## a-In–Ga–Zn–O with cation ratio In:Ga:Zn = 4:2:3, O atom (bonded to 1 In, 1 Ga and 2 Zn; 3.83 Å from the defect) at interstitial H (charge +1; as a hydroxyl; nearest metals Zn at 2.4 Å, In at 2.5 Å, Zn at 2.5 Å, In at 2.6 Å and In at 2.6 Å)
r²SCAN results
remark: such values missed their lab check; a learned potential made the glass; the sign means little, as η is near 1
¹⁷O NMR quadrupolar coupling parameter C_Q: -2.13 MHz
quadrupolar asymmetry: 0.94